Computed values

| Formula | Space group | Method | Bulk modulus K [GPa] |
|---|---|---|---|
| C40 niobium digermanide | - | r2SCAN+rVV10 | 159 |
| In2WN4 | R-3 | r2SCAN | 129 |